First-principles data

| formula | system | functional | remark | result |
|---|---|---|---|---|
| CH3CH2C(O)CHCHCHCHCH/Mo(110) | - | rev-vdW-DF2 | this method missed its lab check | formation energy relative to CH4(g), H2O(g) and H2(g) 4.37 eV |
| SiHN(C(CH3)(NCH3))(CH3) on Ni(111) | - | rev-vdW-DF2 | this method missed its lab check | formation energy relative to CH4(g), NH3(g), SiH4(g) and H2(g) 2.01 eV |
| Ru(CH3)Cl3/Ru(0001) | - | rev-vdW-DF2 | this method missed its lab check | formation energy w.r.t. Ru(s) + CH4(g) + HCl(g) + H2(g) -2.64 eV |
| oxygen interstitial in low-density a-InGaZnO4 with a density of 5.24 g cm⁻³ | at a site where it rests at charge 0 as a peroxide ion, with O bonded to Ga at 1.87 Å, Zn at 2.11 Å, and O bonded to Ga at 1.91 Å, In at 2.54 Å, Fermi level at the conduction band minimum, against ½O2 | HSE06 (relaxed in HSE06) | a learned potential made the glass; not checked against measurements, and a related check on crystals missed; one site in one model | formation energy in charge state 0 1.20 eV; formation energy in charge state -2 -1.23 eV |
| amorphous indium gallium oxide (1:1 In:Ga) with one O replaced by F | on a threefold O site with Ga (1.84, 1.85 Å) and In (2.18 Å) neighbors in the defect-free host, Fermi energy at the conduction band edge, with respect to ½F2 and ½O2 | HISS | a learned potential made the glass; not checked against measurements; one site in one model | formation energy in charge state +1 0.14 eV; formation energy in charge state -1 1.59 eV |
| Co(CH3N(CH3)CH2CHN(CH3)CH3) on the Al/Co-terminated CoAl(110) surface | - | rev-vdW-DF2 | this method missed its lab check | formation energy w.r.t. Co(s) + CH4(g) + NH3(g) + H2(g) 5.37 eV |
| Ni(CH2CCH2) adsorbed on the (111) facet of NiSi2 with Si as the terminating layer | - | r²SCAN+rVV10//rev-vdW-DF2 | the same calculation in rev-vdW-DF2 missed its lab check | formation energy relative to Ni(s), CH4(g) and H2(g) 3.02 eV |
| Al(CH3CH(CH2)CH3)Cl* on Al/Ir-terminated IrAl(110) | - | RPBE//rev-vdW-DF2 | the same calculation in rev-vdW-DF2 missed its lab check | formation energy w.r.t. Al(s) + CH4(g) + HCl(g) + H2(g) 0.88 eV |
| F occupying the oxygen site in amorphous 1:4:1 In-Ga-Zn oxide | O site with Ga, Zn and In neighbors at 1.82, 1.96 and 2.08 Å in the pristine host, Fermi level at the CBM, relative to ½F2 and ½O2 | HSE06 (relaxed in HSE06) | a learned potential made the glass; not checked against measurements; one site in one model | formation energy in charge state +1 -0.37 eV; formation energy in charge state -1 0.25 eV |
| IrCl on Si-precovered Ir(111) (16.5 Si/nm²) | periodic surface cell of 1.03 square nanometres | RPBE//rev-vdW-DF2 | the same calculation in rev-vdW-DF2 missed its lab check on clean surfaces; the surface itself rearranges; the layer rearranges into a lower form than its reference; an adsorbed state may be short-lived; the layer is metastable | formation energy relative to Ir(s), HCl(g) and H2(g) -1.71 eV; shift in adsorption energy vs. the clean surface (positive if weaker) -1.81 eV |
| Ti/TiSi(210) (adatom, Si-terminated surface, b < c < a) | - | optB88-vdW//rev-vdW-DF2 | the same calculation in rev-vdW-DF2 missed its lab check | formation energy referenced to solid Ti 1.12 eV |
| Ta(CH3O)3(NH2)* on the N-terminated ε-TaN(10-11) surface | - | r²SCAN+rVV10//rev-vdW-DF2 | the same calculation in rev-vdW-DF2 missed its lab check | ΔE_form, energy zero set by solid Ta and CH4, H2O, NH3 and H2 gases -3.79 eV |
| amorphous indium zinc oxide (2:1 In:Zn) with one O replaced by F | O site, d(O–Zn) = 1.96, 2.04 Å and d(O–In) = 2.13, 2.20 Å in the defect-free cell, E_F = E_CBM, chemical potentials from ½F2 and ½O2 | DD-PBE0 | a learned potential made the glass; not checked against measurements; one site in one model | formation energy in charge state +1 -0.96 eV |
| V_O defect in the interface region of a-Al2O3 on a-InGa3Zn2O8 | 0.4 Å into the amorphous Al2O3 from interface 2, at a site bonded to 2 Al + 1 Ga + 1 In, Fermi level at the VBM of amorphous InGa3Zn2O8, against O2 molecules | r2SCAN meta-GGA | one site in one model; a nearby site is lower; a lower state of another sort isn't counted; not checked against measurements | defect formation energy in charge state 0 5.71 eV |
| PF adsorbed on Ru/Si-terminated CsCl-type RuSi(110) | - | optB88-vdW//rev-vdW-DF2 | the same calculation in rev-vdW-DF2 missed its lab check | formation energy relative to HF(g), PH3(g) and H2(g) -1.12 eV |
| SiN adsorbed on the (110) facet of Al3Ti with Al as the terminating layer | - | r²SCAN+rVV10//rev-vdW-DF2 | the same calculation in rev-vdW-DF2 missed its lab check | formation energy relative to NH3(g), SiH4(g) and H2(g) -0.58 eV |
| O interstitial in amorphous In-Ga-Zn-O (In:Ga:Zn = 1:1:4) | at a site where it rests at charge 0 as a peroxide ion, with O bonded to Zn at 2.00 Å, In at 2.23 Å, and O bonded to Zn at 1.97 Å, Zn at 1.98 Å, Fermi level at the conduction band minimum, against ½O2 | HISS | a learned potential made the glass; not checked against measurements, and a related check on crystals missed; one site in one model | formation energy in charge state 0 0.67 eV |
| interstitial C near the SiO2/4H-SiC interfaces on both polar faces | 3.3 Å into the amorphous SiO2 from interface 1, the Si face, (0001), of 4H-SiC against SiO2, bonded to 1 O + 1 Si at charge +2, bonded to 1 O + 2 Si at charge -2, Fermi level at the VBM of 4H-SiC, against graphite | HSE06 hybrid DFT | one site in one model; not checked against measurements | defect formation energy in charge state +1 4.12 eV |
| O interstitial in amorphous In-Ga-Zn-O (In:Ga:Zn = 2:1:1) | at a site where it rests at charge 0 as a peroxide ion, with O bonded to In at 2.25 Å, In at 2.30 Å, In at 2.63 Å, and O bonded to In at 2.18 Å, In at 2.29 Å, In at 2.30 Å, Fermi level at the conduction band minimum, against ½O2 | HISS | a learned potential made the glass; not checked against measurements, and a related check on crystals missed; one site in one model; includes a lasting rearrangement of the glass | formation energy in charge state 0 1.07 eV; formation energy in charge state -2 -1.90 eV |
| fluorine interstitial (F_i) in amorphous Ga-Zn oxide with Ga:Zn = 2:1 | at a site where it rests at charge -1 as a fluoride ion, with F bonded to Ga at 1.87 Å, Fermi level at the conduction band minimum, against ½F2 | r2SCAN meta-GGA | a learned potential made the glass; not checked against measurements; one site in one model | formation energy in charge state -1 -3.54 eV |
| Co(ads) on CoSi2(111) (Si termination, Cl precoverage 8.1 nm⁻²) | periodic surface cell of 1.12 square nanometres | r²SCAN+rVV10//rev-vdW-DF2 | the same calculation in rev-vdW-DF2 missed its lab check on clean surfaces; the surface itself rearranges | formation energy referenced to solid Co 0.01 eV; shift in adsorption energy vs. the clean surface (positive if weaker) 0.29 eV |
| interstitial N2 in amorphous In-Zn-O (In:Zn = 1:2) | average over void-adjacent sites, E_F = E_C, referenced to gas-phase N2 | HISS | a learned potential made the glass; not checked against measurements; without dispersion | formation energy in charge state 0 1.53 eV |
| surface-bound SiF2I on silicon-terminated C54-TiSi2(111) | - | rev-vdW-DF2 | this method missed its lab check | formation energy relative to HF(g), SiH4(g), HI(g) and H2(g) -4.00 eV |
| Cl on O's site in amorphous In-Ga-Zn oxide (In:Ga:Zn = 2:3:1) | at an O site originally bonded to Ga at 1.94 Å, Ga at 2.06 Å, In at 2.23 Å, In at 2.37 Å, Fermi level at the conduction band minimum, against ½Cl2 and ½O2 | r2SCAN meta-GGA | a learned potential made the glass; not checked against measurements; one site in one model | formation energy in charge state +1 1.73 eV |
| O vacancy near the interface of amorphous HfO2 on one-layer MoS2 | depth 1.1 Å in a-HfO2 from interface 1, 2-fold Hf-coordinated site, E_F = E_V(1L-MoS2), O2 molecule as reference | r²SCAN+rVV10 | one site in one model; the defect moves or rebonds away from this site; not converged with the cell's size; not checked against measurements | defect formation energy in charge state 0 5.41 eV |
| oxygen interstitial (O_i) in amorphous In-Ga oxide with In:Ga = 1:5 | at a site where it rests at charge 0 as a peroxide ion, with O bonded to Ga at 1.88 Å, In at 2.13 Å, and O bonded to Ga at 1.86 Å, Fermi level at the conduction band minimum, against ½O2 | DD-PBE0 | a learned potential made the glass; not checked against measurements, and a related check on crystals missed; a single hole may be bound too weakly; one site in one model | formation energy in charge state -1 -0.43 eV |
| C2H5 on the Co/Si-terminated CoSi(100) surface at an initial Si adatom coverage of 15.4 nm⁻² | periodic surface cell of 1.17 square nanometres | r²SCAN+rVV10//rev-vdW-DF2 | the same calculation in rev-vdW-DF2 missed its lab check on clean surfaces; the surface itself rearranges; the layer rearranges into a higher form than its reference, and a lower one may exist; the slab's lower magnetic state isn't used | ΔE_form (ref. CH4(g) and H2(g)) 0.39 eV; shift in adsorption energy vs. the clean surface (positive if weaker) -0.36 eV |
| O interstitial in amorphous In-Ga-Zn-O (In:Ga:Zn = 3:2:1) | at a site where it rests at charge 0 as a peroxide ion, with O bonded to In at 2.11 Å, In at 2.34 Å, In at 2.56 Å, and O bonded to In at 2.17 Å, In at 2.26 Å, In at 2.31 Å, Fermi level at the conduction band minimum, against ½O2 | HSE06 hybrid DFT | a learned potential made the glass; not checked against measurements, and a related check on crystals missed; one site in one model | formation energy in charge state 0 1.12 eV |
| interstitial O in amorphous In-Zn oxide (In:Zn = 5:1) | at a site where it rests at charge 0 as a peroxide ion, with O bonded to In at 2.19 Å, In at 2.26 Å, In at 2.37 Å, and O bonded to In at 2.18 Å, Zn at 2.20 Å, In at 2.23 Å, Fermi level at the conduction band minimum, against ½O2 | HSE06 (relaxed in HSE06) | a learned potential made the glass; not checked against measurements, and a related check on crystals missed; one site in one model | formation energy in charge state 0 0.64 eV; formation energy in charge state -2 -0.45 eV |
| F on O's site in amorphous In-Ga-Zn oxide (In:Ga:Zn = 10:1:1) | at an O site originally bonded to Zn at 2.03 Å, In at 2.13 Å, In at 2.16 Å, In at 2.37 Å, Fermi level at the conduction band minimum, against ½F2 and ½O2 | r2SCAN meta-GGA | a learned potential made the glass; not checked against measurements; one site in one model; in a larger cell the conduction band may take its electrons | formation energy in charge state -1 0.18 eV |
| one extra H2O molecule (intact or dissociated into two OH groups) in amorphous In-Ga-Zn-O (In:Ga:Zn = 5:1:3) | at a site beside a void where it rests at charge 0 as two hydroxyls, with O bonded to In at 2.11 Å, Zn at 2.12 Å, In at 2.28 Å, and O bonded to Zn at 2.13 Å, In at 2.28 Å, Zn at 2.37 Å, Zn at 2.50 Å, Fermi level at the conduction band minimum, against water vapour | HSE06 (relaxed in HSE06) | a learned potential made the glass; not checked against measurements, and a related check on crystals missed; without dispersion; one site in one model | formation energy in charge state 0 -1.36 eV |
| NBN/Rh(211) | - | RPBE//rev-vdW-DF2 | the same calculation in rev-vdW-DF2 missed its lab check | formation energy relative to NH3(g), BH3(g) and H2(g) -0.08 eV |